Computed values

Crystal; Symmetry; experiment; Method; Largest site-resolved magnetic moment [μ_B]; Magnetization [T]; Energy of the lowest non-ferromagnetic order relative to the ferromagnetic state [meV per magnetic atom]
FeTiO3; Cc; FeTiO3 (ilmenite, R-3): ordered moment 4 μB (for Fe); r²SCANh; 3.42; 0.00; -29